First-principles data

amorphous InGaZnO4, O atom (bonded to 2 In and 1 Ga at 1.84 to 2.12 Å), defect-free, quenched sample 2 by r2SCAN with semicore states (remark: such values missed their lab check; a learned potential made the glass) -> quadrupole coupling C_Q of ¹⁷O 5.23 MHz